* VSn2Se6 in C2/m, #12, ε_[010] = +1%, uniaxial: r2SCAN+D3(BJ) (remark: doubtful: the k-mesh, or the interpolation on it, may be too coarse) net magnetic moment 0.13 μB per atom
* MnTiBr6 in R-3: GGA-PBEsol net magnetic moment 0.62 μB per atom
* VFeIrNi in Pmmm, #47, biaxial ε∥ = +1%, (001) plane: LDA (remark: doubtful) net magnetic moment 0.40 μB per atom
* Rb2RuI6 in Fm-3m, #225: PBEsol+SOC net magnetic moment 0.20 μB per atom
* TaWIr3Co3 in Amm2, at 20 GPa: r²SCAN net magnetic moment 0.31 μB per atom
* Ti3V2Co3 in Immm, #71: r²SCAN net magnetic moment 0.31 μB per atom
* Cr3GaTiSe8 in R3m, #160, up-up-down magnetic order: r²SCAN net magnetic moment 0.23 μB per atom
* CoGa2SSe3 in P1, #1: PBEsol+SOC (remark: not the ground state) net magnetic moment 0.43 μB per atom
* Co7Cu in Fm-3m, #225: revTPSS net magnetic moment 1.52 μB per atom
* MnCo3Pd in Imm2: r2SCAN-L net magnetic moment 1.49 μB per atom
* CrSn2O6 in P42/mnm, #136, ε_[110] = -2.4%, uniaxial: v2-sregTM net magnetic moment 0.22 μB per atom
* Ta5VCo10 in Immm, +1.5% biaxial strain in the (001) plane: HSE net magnetic moment 0.55 μB per atom